When H at an interstitial site in low-density amorphous InGaZnO4, ρ = 5.53 g cm⁻³ (realization no. 2 of the 168-atom cell) is calculated with HSE06 (relaxed in HSE06) (remark: a learned potential made the glass; the activation energy is too high, to judge by measurements), the long-range migration barrier from the deepest site (charge +1) is 1.43 eV.

We ran HISS on hydrogen interstitial defect in a-In-Ga-O, In/Ga = 3/1 (realization no. 5 of the 180-atom cell) (remark: a learned potential made the glass; the activation energy is too high, to judge by measurements) and found that its long-range migration barrier from the deepest site (charge +1) is 1.59 eV.

When missing oxygen atom in amorphous In-Ga oxide with an In-to-Ga atomic ratio of 1:1 (realization no. 7 of the 180-atom cell) is calculated with DD-PBE0 (remark: a learned potential made the glass; not checked against measurements; corrected for the glass's own relaxation), the long-range migration barrier from the deepest site (charge +2) is 1.37 eV.

We ran HISS on interstitial H in amorphous In-Ga-Zn oxide (In:Ga:Zn = 1:3:2) (mean over samples) (remark: a learned potential made the glass; the activation energy is too high, to judge by measurements) and found that its long-range migration barrier from the deepest site (charge +1) is 1.47 eV.

We ran HISS on hydrogen interstitial defect in a-In-Zn-O, In/Zn = 5/1 (realization no. 4 of the 174-atom cell) (remark: a learned potential made the glass; the activation energy is too high, to judge by measurements) and found that its long-range migration barrier from the deepest site (charge +1) is 1.77 eV.

We ran HISS on H interstitial in 4:1:1 (In:Ga:Zn) amorphous In-Ga-Zn oxide (realization no. 5 of the 174-atom cell) (remark: a learned potential made the glass; the activation energy is too high, to judge by measurements) and found that its long-range migration barrier from the deepest site (charge +1) is 1.39 eV.

When H interstitial in 3:1:2 (In:Ga:Zn) amorphous In-Ga-Zn oxide (realization no. 2 of the 168-atom cell) is calculated with DD-PBE0 (remark: a learned potential made the glass; the activation energy is too high, to judge by measurements; the highest saddle's energy is only estimated), the long-range migration barrier from the deepest site (charge +1) is 1.50 eV.

When hydrogen interstitial defect in a-In-Ga-O, In/Ga = 1/2 (realization no. 1 of the 180-atom cell) is calculated with DFT (r2SCAN) (remark: a learned potential made the glass; the activation energy is too high, to judge by measurements), the long-range migration barrier from the deepest site (charge +1) is 1.41 eV.

We ran DD-PBE0 on missing oxygen atom in amorphous In-Zn oxide with an In-to-Zn atomic ratio of 2:1 (realization no. 1 of the 168-atom cell) (remark: a learned potential made the glass; not checked against measurements) and found that its long-range migration barrier from the deepest site (charge +2) is 0.90 eV.

When H interstitial in 2:1:2 (In:Ga:Zn) amorphous In-Ga-Zn oxide (realization no. 1 of the 161-atom cell) is calculated with HISS (remark: a learned potential made the glass; the activation energy is too high, to judge by measurements), the long-range migration barrier from the deepest site (charge +1) is 1.26 eV.

We ran HSE06 (relaxed in HSE06) on hydrogen interstitial defect in a-Ga-Zn-O, Ga/Zn = 1/2 (realization no. 3 of the 156-atom cell) (remark: a learned potential made the glass; the activation energy is too high, to judge by measurements) and found that its long-range migration barrier from the deepest site (charge +1) is 1.56 eV.

We ran HISS on interstitial H in amorphous In-Ga-Zn oxide (In:Ga:Zn = 1:3:6) (154-atom sample no. 4) (remark: a learned potential made the glass; the activation energy is too high, to judge by measurements) and found that its long-range migration barrier from the deepest site (charge +1) is 1.36 eV.